{"formula": "monoclinic Hf4 Se10 Zr1", "sg": "C2/m", "case": "neutral point defect V_Hf (site 2 of 2), 45-atom supercell", "xc": "LDA", "remark": "doubtful: the moment doesn't fit the electron count, so bands are partly filled on this k-mesh", "calculated widest band gap in the vicinity of the Fermi level [eV]": 0.332, "calculated energy of the lowest unoccupied state relative to the highest occupied state [eV]": 0.000}